Rh$_9$Si$_2$Y$_3$Zr$_3$ (space group P-62m, hexagonal) was studied in DFT-r2SCAN, where its V/N equals 17.3 Å³/atom.